First-principles data

r2SCAN+rVV10 run on a free-standing (001) film of 5 cation layers cut from rutile (P42/mnm) TiO2, bare (remark: not checked against measurements) finished: in-plane surface stress τ in the direction of the 4.58 Å cell vector (positive in tension) = 1.12 N/m, surface stress in the in-plane direction orthogonal to the 4.58 Å edge of the surface cell (positive values tensile) = 1.12 N/m, absolute shear surface stress along the 4.58 Å lattice vector = 2.30 N/m